Calculated properties

tetragonal CuIrLi4 [I422, no. 97] / DFT (LDA) / cell volume per atom 14.5 Å^3/atom